Calculated properties

Task: estimate the GGA-PBEsol result for a 5-atom Sn cluster on α-cristobalite SiO2(101) with 4.9 F per nm² (unreacted with the surface) (remark: the same calculation in r2SCAN+rVV10 missed its lab check; the flat form isn't level).
Answer: energy of the heaped or upright form less the flat-lying form -0.56 eV

Q: What does HSE06 (partly with r²SCAN force constants) + T-matrix and Boltzmann transport give for Sb<sub>Ga</sub> in ZnInGaO<sub>4</sub> (indium gallium zinc oxide) (#160) (orientationally averaged, ordered configuration, 1×10²⁰ cm⁻³ defects in the +2 charge state, without scattering by free carriers) (remark: the same calculation in r2SCAN missed its lab check on dopants that give free carriers; the defect's scattering is probably a little low; the real, disordered material conducts heat much less well)?
A: The lattice thermal conductivity at 300 K (free paths limited by boundaries to 20 nm) is 5.23 W/(m K), the lattice thermal conductivity at 300 K (free paths limited by boundaries to 100 nm) is 9.22 W/(m K) and the lattice thermal conductivity at 300 K (free paths limited by boundaries to 1000 nm) is 15.7 W/(m K).

Task: estimate the r²SCAN result for an H atom (of a hydroxyl; nearest O at 0.988 and 1.84 Å; its O has Ga at 1.91 Å (which has 4 O), Zn at 1.92 Å (4 O)) at interstitial H (charge +1; as a hydroxyl; nearest metals Zn at 2.2 Å, Ga at 2.5 Å, Ga at 2.8 Å, Zn at 2.8 Å and In at 3.0 Å) in amorphous phase of In-Ga-Zn-O with 3:1:2 cation stoichiometry (remark: such values missed their lab check, which had only other elements; a learned potential made the glass).
Answer: quadrupole coupling C_Q of ²H 0.229 MHz and field-gradient asymmetry η 0.04

Q: What does transition-state theory on optB88-vdW//r²SCAN+rVV10 give for the reaction Mo(CO)5* + H2 → Mo(CO)4(H2)* + CO on Si(100)-(2×1), with one H on each dimer atom, carrying the product of Mo(CO)6 → Mo(CO)5* + CO (A = 1.18 nm², P = 10 Pa) (remark: not checked against measurements)?
A: The log10 of the rate constant of desorption of the gaseous product in s⁻¹ (250 °C) is 13.0.

Task: estimate the LAK on r²SCAN geometries result for a Zn atom (bonded to 4 O; 3.88 Å from the defect) at an O vacancy (charge +2; the missing O was bonded to 1 In, 2 Ga and 1 Zn; nearest metals Ga at 2.1 Å, Ga at 2.2 Å, In at 2.7 Å, Ga at 3.0 Å and Zn at 3.1 Å) in amorphous phase of In-Ga-Zn-O with 2:1:1 cation stoichiometry (remark: such values missed their lab check; a learned potential made the glass; includes a lasting rearrangement of the glass).
Answer: quadrupole coupling C_Q of ⁶⁷Zn 20.1 MHz

Q: What does r²SCAN+rVV10 give for cubic rocksalt (B1) AlN with beryllium and hafnium substituting 4.17% and 4.17% of the cations, respectively (fully relaxed Al<sub>44</sub>Be<sub>2</sub>Hf<sub>2</sub>N<sub>48</sub> supercell, one special quasi-random structure)?
A: The volume per cation site is 16.78 Å³.

Q: What does HSE06-D3(BJ)//r²SCAN+rVV10 give for the reaction [C4H9O3P]H* + MoO2Cl2 → [C4H9O3P]MoOCl2(OH)* at a full inhibitor layer of butylphosphonic acid (bound by BuPO3H2 + OH* → PC4H10O3* + H2O; 5.4 per nm²) on amorphous Al2O3 with 7.2 OH per nm² (1.11 nm² cell) (remark: not checked against measurements; an unconfirmed saddle; one patch of a glass that a learned potential made; the reference layer relaxed to a lower form; the slab has a lower form)?
A: The transition-state energy (relative to the separated reactants) is 0.93 eV and the activation barrier (from the adsorbed state) is 1.39 eV.

Task: estimate the LAK on r²SCAN geometries result for an O atom (neighbours Ga at 1.86 Å (which has 3 O), Ga at 1.94 Å (5 O), In at 2.07 Å (7 O); 3.32 Å from the defect) at an O vacancy (charge 0; the missing O was bonded to 1 In and 2 Ga; nearest metals Ga at 1.6 Å, In at 1.6 Å, Ga at 2.7 Å, Ga at 3.0 Å and In at 3.2 Å) in a-In-Ga-O (cation ratio In:Ga = 1:1) (remark: such values missed their lab check; a learned potential made the glass).
Answer: quadrupole coupling C_Q of ¹⁷O 5.08 MHz and field-gradient asymmetry η 0.53

Task: estimate the RPBE ΔSCF on r²SCAN+rVV10 geometries result for a Si atom (bonded to 3 O and C) of intact adsorbed Si(nPr)(OMe)3 on clean Cu(111) surface (adsorbate coverage of 0.67 per nm²) (remark: not checked against measurements).
Answer: core-level Si 2p3/2 binding-energy shift (relative to Si bonded to 3 O and C in gaseous Si(nPr)(OMe)3, after adding the adsorbate-free surface's work function) -0.04 eV

Q: What does ωB97M-V//ωB97X-D3(BJ) give for gaseous FeF(CO)3 (name: tricarbonylfluoroiron) (remark: a ground state's spin is unsure; spin-contaminated)?
A: The change in the anion's energy on relaxing from the neutral's geometry is -0.57 eV.

Q: What does rev-vdW-DF2 give for AlI(ads) on Mo(111)?
A: The zero-point energy change on adsorption is 0.04 eV, the net Bader charge on the adsorbate is 0.09 e, the work function change on adsorption (one adsorbate per 1.2 nm²) is 0.18 eV and the highest harmonic wavenumber of the adsorbate is 279 cm-1.

Task: estimate the HISS result for C on O's site in β-Ga2O3 (C2/m) (on the O site with 3 Ga neighbours at a mean 1.91 Å, net spin 0 μB at charge +2 and 1 μB at charge +1, in a metastable form at charge +1) (remark: one charge is never the lowest (negative U); this method missed its lab check).
Answer: transition level above valence band (+2/+1) 3.47 eV and transition level below conduction band (+2/+1) 1.92 eV

Task: estimate the PBEsol on rescaled r²SCAN geometries result for the N-N pair (interstitial N) in Ru (P63/mmc) (96-site supercell, 4.31 Å apart, sharing no host neighbours, each N beside 6 Ru) (remark: not checked against measurements; may not be converged with the k-mesh).
Answer: binding energy (positive if they attract) 0.007 eV

Task: estimate the HSE result for interstitial Na diffusion in monoclinic hafnia (path: the lowest for long-range travel within one plane, charge +1) (remark: not checked against measurements).
Answer: migration barrier 2.72 eV

Q: What does DD-r²SCAN give for P<sub>N</sub> in beta-silicon nitride (at the N site with 3 Si neighbors (average distance 1.74 Å), spin moment 1 μB in the +1 charge state and 0 μB in the 0 charge state, with the +1 charge state in a metastable structure) (remark: one charge is never the lowest (negative U); one vibration describes it poorly; such values missed their lab check)?
A: The Huang Rhys factor (charge +1, from the geometry of charge 0) is 37, the effective phonon energy (charge +1, along the +1/0 configuration coordinate) is 26 meV, the Huang Rhys factor (charge 0, from the geometry of charge +1) is 36, the effective phonon energy (charge 0, along the +1/0 configuration coordinate) is 25 meV and the emission width at 0 K (electron capture at charge +1) is 0.47 eV.

Task: estimate the r²SCAN result for an In atom (bonded to 6 O; 3.33 Å from the defect) at an O vacancy holding two H (charge 0; as two H on metals; the missing O was bonded to 2 In and 2 Zn; nearest metals Zn at 1.9 Å, In at 2.1 Å, In at 2.2 Å, Zn at 3.0 Å and Zn at 3.3 Å) in a-In-Zn-O (cation ratio In:Zn = 1:2) (remark: not checked against measurements; a learned potential made the glass; with the core hole its sign may differ).
Answer: initial-state In 1s binding-energy shift (relative to its element's mean in the defect-free film) -0.18 eV and initial-state In 1s binding-energy shift (relative to the same atom without the defect) -0.13 eV

Q: What does r²SCAN+rVV10//rev-vdW-DF2 give for the NH<sub>2</sub>* adlayer on Mo–Si-terminated tetragonal MoSi<sub>2</sub>(110) (slab cell with a surface area of 1.25 nm²) (remark: not checked against measurements; the surface itself rearranges)?
A: The mean formation energy per adsorbate (11.2 per nm², against NH3(g) and H2(g)) is -0.37 eV, the mean formation energy per adsorbate (12.8 per nm², against NH3(g) and H2(g)) is -0.28 eV and the mean formation energy per adsorbate (14.4 per nm², against NH3(g) and H2(g)) is -0.06 eV.

Task: estimate the r²SCAN + T-matrix and Boltzmann transport result for P on O's site in wurtzite BeO (P63mc) (charge -1, no free-carrier scattering, 1e20 defects/cm³, averaged over directions) (remark: this method missed its lab check on dopants that give free carriers; the defect's scattering is probably a little low; the change in the bonds probably reaches beyond the atoms calculated).
Answer: reduction of the lattice thermal conductivity at 300 K 50 % and added thermal resistivity at 300 K 2.9 m K/kW

Task: estimate the HISS result for an O vacancy with added 2 H near the interface of amorphous HfO2 on amorphous InGa3Zn2O8 (2.5 Å into the amorphous InGa3Zn2O8 from interface 1) (remark: one site in one model; the glass itself may hold the carrier; the passivant doesn't stay bonded at the defect; includes a wider rearrangement of the stack; the same calculation in HSE06 missed its lab check).
Answer: transition level above valence band of amorphous InGa3Zn2O8 (+4/+2) 3.34 eV

Task: estimate the harmonic transition-state theory on RPBE//rev-vdW-DF2 result for the reaction BH2N(C(CH3)(NCH3))(CH3)* → BHN(C(CH3)(NCH3))(CH3)* + H* on Ni(111).
Answer: log10 of the forward rate constant in s⁻¹ (200 °C) 13.0, log10 of the forward rate constant in s⁻¹ (300 °C) 13.1, log10 of the forward rate constant in s⁻¹ (400 °C) 13.1, log10 of the backward rate constant in s⁻¹ (300 °C, per site at unit coverages) 8.7 and log10 of the reaction probability per collision from the gas (300 °C) -2.5

Task: estimate the TASK result for interstitial H atom in the vicinity of the a-HfO<sub>2</sub>/a-In<sub>3</sub>GaZn<sub>2</sub>O<sub>8</sub> interface (site in a-HfO<sub>2</sub> at 0.1 Å from interface no. 2, bound to 1 O in the +1 state and to 1 Hf plus 1 In in the -1 state) (remark: one site in one model; its depth differs with its charge; the same calculation in HSE06 missed its lab check).
Answer: effective correlation energy U (charge 0) -4.39 eV

Task: estimate the r²SCAN result for WSi<sub>2</sub> (tungsten disilicide) (#139) (C11b-type, [001] tensile test with a constant 2 GPa hydrostatic tensile preload, lateral and shear stresses relaxed, stress and strain zeroed at the preload) (remark: past the first instability in r2SCAN).
Answer: transverse strain (perpendicular to the load and to [100], at 10% tensile strain) -1.5 %, transverse strain (perpendicular to the load and to [100], at 12.5% tensile strain) -1.9 %, transverse strain (perpendicular to the load and to [100], at 15% tensile strain) -2.2 %, transverse strain (perpendicular to the load and to [100], at 16.2% tensile strain) -2.3 %, transverse strain (perpendicular to the load and to [100], at 17.5% tensile strain) -2.4 % and transverse strain (perpendicular to the load and to [100], at 20% tensile strain) -2.6 %

Task: estimate the harmonic transition-state theory on rev-vdW-DF2 result for the reaction of the adsorbed tetramethylethylenediamine complex Co(tmeda)Cl<sub>2</sub> with adsorbed AlH<sub>2</sub> to yield the adsorbates Co(tmeda)Cl and AlH<sub>2</sub>Cl on CoAl(110) terminated by aluminum and cobalt (tmeda: tetramethylethylenediamine) (remark: this method missed its lab check on barriers; only an estimate, as no saddle converged; further bonds break past the saddle).
Answer: log10 of the forward rate constant in s⁻¹ (200 °C, per site at unit coverages) 4.1, log10 of the forward rate constant in s⁻¹ (300 °C, per site at unit coverages) 5.6, log10 of the forward rate constant in s⁻¹ (400 °C, per site at unit coverages) 6.7 and log10 of the backward rate constant in s⁻¹ (300 °C, per site at unit coverages) -7.6

Q: What does optB88-vdW//r²SCAN+rVV10 give for the reaction Hf(NMe2)4 → C8H23HfN4* + H* (by C-H scission; Hf(NMe2)4 = tetrakis(dimethylamido)hafnium) at a full inhibitor layer of ethanol (bound by EtOH → C2H5O* + ½ H2; 5.4 per nm²), less one molecule per cell, on bare Co(0001) (1.47 nm² cell) (remark: not checked against measurements; the reference layer relaxed to a lower form)?
A: The transition-state energy (relative to the separated reactants) is 0.50 eV, the activation barrier (from the adsorbed state) is 1.34 eV and the reaction energy (from the separated reactants to the adsorbed products) is 0.00 eV.